Simulation summary

When a Ga atom (bonded to 4 O at 1.82 to 1.89 Å) (the lower in coupling of 2 such) in a-InGaZnO4 (low density, 4.75 g/cc) (melt-quench model no. 5, without defects) is calculated with LAK on r2SCAN geometries (remark: such values missed their lab check; a learned potential made the glass), the ⁷¹Ga C_Q is 14.5 MHz.